Calculated properties

diantimony trisulfide (R-3c), at 0.5 GPa by HSE06 -> lattice parameter a 7.560 Å, unit-cell edge length c 17.05 Å, mass density 4.011 g/cm3, ⟨d_NN⟩ 2.531 Å, minimum distance from Sb to its nearest neighbors 2.531 Å, longest Sb–X distance (X = first-shell neighbor) 3.102 Å; vs experiment: Sb2S3 (Pnma) at ambient pressure: density 4.6 g/cm³ (293 K)
UCoGa (P-62m) by r²SCAN (remark: doubtful) -> volume 16.6 A^3/atom
TaTiRu3Co3 (P-4m2) by PBEsol -> volume 12.8 A^3/atom
Bi2Se2Te (I4/mmm) by r²SCAN -> mass density 7.611 g/cm3, ⟨d_NN⟩ 3.053 Å, lattice parameter a 4.818 Å, unit-cell edge length c 13.22 Å, mean bond length between the Se site and its 4 nearest neighbours 2.856 Å; vs experiment: Bi2Se2Te (tetradymite structure, R-3m): density 7.94 g/cm³ (from X-ray cell)
Ti2Sn (P63/mmc), +3% uniaxial strain along [11-20] by r²SCAN -> average lateral strain -0.702 %
CoRuNi2Cu8 (I4/mmm) by MACE-MPA-0 (machine-learned potential) -> C44 95.21 GPa, Hill-averaged Poisson ratio 0.332
LaPt5As (P4/mmm) by OFR2 -> D(E) averaged from about 0.2 eV below to about 0.2 eV above E_F 0.373 states/eV per atom
MgCdZn2O4 (I-4m2) by r²SCAN -> electron effective mass 0.22 m0
KLaTi2O6 (Fm-3m) by LDA+U (remark: without LO-TO splitting) -> highest optical phonon frequency at Γ 859 cm-1
CsZn4P2As (P4/mmm) by PET-OMat-S (machine-learned potential) (remark: without LO-TO splitting) -> highest optical phonon frequency at Γ 306 cm-1
MoCoSi (F-43m) by WC -> D(E) averaged from about 0.2 eV below to about 0.2 eV above E_F 1.500 states/eV per atom, average Fermi velocity 1.826 10⁵ m/s, spin polarization around the Fermi energy 18.52 %, largest local spin magnetic moment μ_spin 0.185 μB
Mg3MoN4 (Pmn2_1), biaxial ε_∥ = -0.75%, (010) plane by PBEsol+DMFT -> max. long-lived d moment (PM state) 0.000 μB, largest instantaneous d-electron local moment 1.649 μB
CdIn4Se7 (C2/c) by PBEsol+D3 (remark: doubtful: the gap is so narrow that the bands may be crossed or inverted) -> computed direct gap E_g,dir 0.139 eV
HfReSe3Te (P3m1) by rVV10 -> net spin moment 0.15 μ_B/atom
Ce2AgAuSn2 (P3m1) by MACE-MPA-0 (machine-learned potential) -> min. optical phonon freq. at Γ (imag. as negative) 70.09 cm-1
Cd2Zn5S4Se3 (R3m) by PET-MAD-S 1.6 (machine-learned potential) -> C44 21.21 GPa, Hill-averaged Poisson ratio 0.323, polycrystalline longitudinal elastic wave velocity v_l 4.469 km s⁻¹, polycrystalline transverse sound velocity 2.287 km s⁻¹, elastic Debye temperature θ_D 270.3 K
antimonyl bromide (P4/nmm) by r²SCAN+D3(BJ) -> volume 19.7 A^3/atom
MnCo2Ni5 (Cmmm) by MEAM (force field) -> bulk modulus B_0 189 GPa
CH4N2Se (P2_12_12), at 3 GPa by r²SCAN+D3(BJ) -> electron effective mass 1.13 m0
carbon diselenide (Pnma) by r²SCAN+rVV10 -> volume 28.6 A^3/atom
Cu3AgGa2Al2Te8 (C2), biaxial ε_∥ = +1.6%, (001) plane by HSE06 -> computed direct gap E_g,dir 0.862 eV, energy relative to the unstrained structure 6.097 meV per atom, mean in-plane stress σ_∥ (positive = tensile) 1.920 GPa
CdBi2 (P-3m1) by r²SCAN -> min. optical phonon freq. at Γ (imag. as negative) 42.55 cm-1
silicon(IV) oxide (Ama2) by mBJ -> computed bandgap 9.19 eV; vs experiment: SiO2 (phase not stated): band gap 9.0 eV (indirect)
UNiAs2 (P4/nmm) by r²SCAN (remark: not the ground state) -> D(E) averaged from about 0.2 eV below to about 0.2 eV above E_F 0.757 states/eV per atom, spin polarization around the Fermi energy 71.43 %, largest local spin magnetic moment μ_spin 1.885 μB
SrCu4Sn2 (I4/mcm), (001) in-plane biaxial strain of +2.4%, no out-of-plane cell relaxation by PET-MAD-S 1.6 (machine-learned potential) -> energy relative to the unstrained structure 10.91 meV per atom, mean in-plane stress σ_∥ (positive = tensile) 3.726 GPa
RbYO2 (P6_3/mmc), at 10 GPa by HSE06 -> computed bandgap 5.38 eV
RhSbS (Pmn2_1) by HSEsol -> computed bandgap 0.52 eV
MoNb2Se3Te3 (P3m1) by SG4 (remark: doubtful: it includes the strain energy of another functional's geometry) -> E_form -0.54 eV/atom
CoCu3Al3 (R3m) by PET-OMat-S (machine-learned potential) (remark: without LO-TO splitting) -> highest optical phonon frequency at Γ 339 cm-1
magnesium thioindate (I422), at 4 GPa by PBEsol+D3 -> computed direct gap E_g,dir 0.692 eV
Cu4InGaAl2S8 (Amm2), +2% [100] uniaxial strain by PBE0-1/3 -> computed direct gap E_g,dir 3.240 eV
BaMgPH (P4/nmm) by r²SCAN -> elastic Debye temperature θ_D 331.8 K